Computed values

At the PBEsol on r2SCAN+rVV10 geometries level, a free-standing (-101) film of 8 cation layers cut from monoclinic (P21/c) HfO2 (2×1 cell, bare) (remark: not checked against measurements) shows a surface energy σ (mean of both faces) of 1.50 J/m^2, an E_rel (reference: bulk monoclinic P21/c) of 404.7 meV per cation and a magnitude of the vacuum potential step across the slab of 0.00 eV.